Simulation summary

cubic dysprosium sesquioxide, tungsten interstitial (W_i) / DD-RSH-CAM (remark: a lower state may be missing; spin-orbit coupling matters here, and is left out; less sure for a partly filled d or f shell; the host's gap may be too wide; this method missed its lab check) / transition level above valence band (+3/+2): 4.20 eV / transition level below conduction band (+3/+2): 2.53 eV / transition level above valence band (+2/+1): 4.48 eV / transition level below conduction band (+2/+1): 2.25 eV / transition level above valence band (+1/0): 5.33 eV / transition level below conduction band (+1/0): 1.41 eV
Ti(CH2)(CH3)Cp2 adsorbed on Si/Ti-terminated C54-TiSi2(131) (axes a < b < c) / rev-vdW-DF2 / longest C-C bond length within the adsorbate: 1.42 Å
iridium (Ir) in Fm-3m, #225, A step (close-packed, with a square microfacet) on the (111) surface, Ir atom coordinated by 10 atoms within 3.25 Å, non-reconstructed (335) vicinal with single-height steps separating terraces of width 8.6 Å / DFT-PBEsol / outward displacement from the bulk site (normal to the vicinal surface): 0.06 Å / mean change in its bond lengths from the bulk: 0.0 % / centre of its occupied d states (relative to the Fermi level): -3.28 eV
cobalt disilicide (CoSi2) in Fm-3m, #225, C1 (fluorite) structure, fully relaxed tensile deformation in the [100] direction / DFT-r2SCAN (remark: not checked against measurements; run without spin, though a magnetic state lies lower at the highest stress; approximate; only a few wavevectors were tested) / true stress at the first instability (by a soft phonon): 14.4 GPa / engineering tensile strain at the first instability: 13.9 %
aqueous oxidation of the Si-H bond of Si-H at a corner of a ten-atom cage cut from silicon and capped with H, as on a (111) face (a cluster model of silicon) by H2O2, microsolvated by 3 additional H2O, c(etchant) = 1 mol/L, oxidation in multiple steps / ωB97M-V/C-PCM//B3LYP-D4 (remark: this method missed its lab check; in ωB97M-V/SMD it lies below a neighboring minimum, so is no barrier from that side) / Gibbs energy of the first transition state relative to the separated reactants (Si-O forms and 2 H transfers, 25 °C): 116.1 kJ/mol
scission of chemisorbed SiF2CH3 into adsorbed SiFCH3 and adsorbed F on CsCl-type RuSi(110) with Ru/Si termination / RPBE//rev-vdW-DF2 (remark: not checked against measurements) / reaction energy (each species adsorbed separately): 0.55 eV
amorphous In-Ga-Zn oxide (In:Ga:Zn = 1:3:2), Ga atom (with a share of the trapped electrons; neighbours O at 1.90, 1.91 and 1.95 Å; nearest metal Zn at 2.36 Å; 3.81 Å from the defect) at an O vacancy holding one H (charge -1; as H on metal; the missing O was bonded to 2 In, 1 Ga and 1 Zn; nearest metals Ga at 1.8 Å, In at 1.9 Å, Zn at 2.6 Å, In at 3.0 Å and Ga at 3.6 Å) / r²SCAN ΔSCF (remark: not checked against measurements; a learned potential made the glass; it may ionize in a larger cell; metals trap two of the electrons, and in HSE06 such forms are almost never as stable as charge +1; without the cell's charged background, about 0.2 eV higher per unit of positive charge) / core-level Ga 2p binding-energy shift (relative to its element's mean in the defect-free film): -1.29 eV
amorphous In-Ga-Zn oxide (In:Ga:Zn = 3:1:1), O atom (neighbours Ga at 1.87 Å (which has 4 O), In at 2.20 Å (5 O), In at 2.26 Å (3 O), In at 2.43 Å (6 O); 3.08 Å from the defect) at an O vacancy (charge 0; the missing O was bonded to 2 In and 1 Zn; nearest metals In at 1.3 Å, In at 2.2 Å, Zn at 2.8 Å, Ga at 3.2 Å and In at 3.5 Å), 1 eV broadening, energy scale calibrated to ZnO's measured peak / r²SCAN with a full core hole (remark: not checked against measurements; a learned potential made the glass; includes a lasting rearrangement of the glass) / peak cross-section of the O K-edge absorption (1st of 3 peaks): 1.08 Mb / peak cross-section of the O K-edge absorption (2nd of 3 peaks): 0.91 Mb / peak cross-section of the O K-edge absorption (3rd of 3 peaks): 0.45 Mb
Sn on In's site with added H near the interface of amorphous Al2O3 on amorphous In3GaZn2O8, 6.6 Å into the amorphous In3GaZn2O8 from interface 1 / DFT-HSE06 (remark: one site in one model) / net spin moment (charge state +2): 0.00 μB
α-quartz SiO2(10-10) with 7.6 vicinal silanols per nm², reaction O-H* + SiMe3(NMe2) → O-SiMe3* + HNMe2 (first ligand exchange), 1.31 nm² surface cell / rev-vdW-DF2//r²SCAN+rVV10 (remark: not checked against measurements; other bonds change too) / reaction energy (from the separated reactants to the separated products): -0.67 eV / reaction energy (from the separated reactants to the adsorbed products, before desorption): -1.68 eV / desorption energy of the gaseous product: 1.02 eV
Ta_6 cluster on monolayer WSe2, putative global minimum, unreacted with the surface / DFT-PBEsol (remark: the same calculation in r2SCAN+rVV10 missed its lab check; rests on an intact structure that is metastable against reacting with the surface) / binding energy per atom against isolated adatoms (positive if bound): 3.77 eV / energy to detach one atom as an isolated adatom: 5.27 eV / energy to split into adsorbed clusters of 4 and 2 atoms: 6.83 eV
the aqueous cleavage of the Si-O bond of SiF3-OAs(OH)2 (a cluster model of arsenic-doped oxide) by HF, 3 further explicit waters, etchant at 1 mol/L, associative path / LC-ωPBE-D3(BJ)/SMD//B3LYP-D4 (remark: this method missed its lab check) / Gibbs energy of the fifth transition state relative to the separated reactants (Si-O breaks, 25 °C): 16.2 kJ/mol / Gibbs energy of the product complex relative to the separated reactants (25 °C): -16.7 kJ/mol